compound  space group  case  experimental value  theory  remark  result
Ba₂ZrSnO₆  P4/mmm, No. 123  +3.6% biaxial strain in the (110) plane, other dimensions held  -  MACE-MPA-0+D3(BJ) (machine-learned potential)  -  energy relative to the unstrained cell 36.99 meV/atom; mean in-plane stress, positive in tension 10.07 GPa
Mn₃Ru₃In₂C₂  P4mm, No. 99  -  -  PBE  doubtful: it includes the strain energy of another functional's geometry  formation energy 0.02 eV/atom
PtAl₂  I4/mmm, No. 139  -  PtAl2 (Fm-3m): density 7.963 g/cm³ (X-ray)  PBE  -  lattice constant a 3.410 Å; lattice constant c 7.908 Å; density 8.993 g/cm³; mean distance to the nearest neighbour 2.601 Å; shortest distance from Pt to its first shell of neighbours 2.671 Å; longest distance from Pt to its first shell of neighbours 2.731 Å
InBP₂  P-4m2, No. 115  -  -  PBE  -  volume 18.1 Å³/atom
CaHfCo5Ni5  Cmm2  -3.6% uniaxial strain along [010]  -  LDA  -  lattice constant a 4.766 Å; lattice constant b 7.817 Å; lattice constant c 7.764 Å; density 9.262 g/cm³; mean distance to the nearest neighbour 2.353 Å; shortest distance from Hf to its first shell of neighbours 2.537 Å
GaAl₂NP₂  Imm2, No. 44  on the lattice of GaAl2NAs2  -  LDA  -  calculated smallest direct gap 0.322 eV
KLaSn2O6  P4/mmm  -  -  PBEsol  -  electron effective mass 0.21 m_e
Fe₂ScIn₃S₈  R-3m, No. 166  -  -  PBE  -  volume 21.5 Å³/atom
In₄NPAs₂  Cm, No. 8  -  -  LDA  without LO-TO splitting  highest zone-center phonon 459 cm-1
Mn₃GeO₄  Cm, No. 8  -  -  PBE  doubtful: it includes the strain energy of another functional's geometry  formation energy -1.26 eV/atom
ordered InP₀.₄As₀.₆  Imm2, No. 44  -  -  optB88-vdW  doubtful: it includes the strain energy of another functional's geometry  formation energy -0.21 eV/atom
ordered Mg₀.₂Zn₀.₈O  R-3m, No. 166  -  -  MACE-MPA-0 (machine-learned potential)  -  formation energy -1.71 eV/atom
MnFeNi₆  P4/mmm, No. 123  -  -  PBE  -  magnetic moment 1.25 μB/atom
hcp Mg  P63/mmc  +3% biaxial strain in the (10-10) plane  -  r2SCAN  doubtful  energy relative to the unstrained cell 8.969 meV/atom
HfVTi₂O₈  Pmm2, No. 25  -  -  MACE-MPA-0+D3(BJ) (machine-learned potential)  -  volume 10.0 Å³/atom
Li₂Zn₂InSb  R3m, No. 160  -  -  LDA  -  density of states within about 0.2 eV of the Fermi level 0.281 states/eV per atom